DFT results

We ran DFT (r2SCAN) on BaO6PbZr2 (P4/mmm) and found that its formation energy from the elements is -3.13 eV per atom.
We ran DFT-PBEsol on Co3Cu3V2 (C2/m) and found that its cell parameter a is 8.049 Å, its lattice parameter b is 3.441 Å, its c-axis length is 7.135 Å, its theoretical density is 8.839 g/cm³, its average nearest-neighbour interatomic distance is 2.414 Å and its lattice angle β of the conventional cell is 116.8 °.